Computed values

- Cr2TiO4 (C2/c), neutral Ti-on-Cr antisite defect, 28-atom cell: r2SCAN+rVV10 (remark: doubtful: it relaxed to a cell whose proportions differ from the given one's by over 8%) M_tot per cell 2.023 μ_B, maximum local spin moment 3.126 μ_B
- Ag2CrGaO4 (C2/m), neutral O vacancy (next to 1 Ag and 3 Ga), 32-atom cell: PBEsol M_tot per cell 0.000 μ_B, maximum local spin moment 2.412 μ_B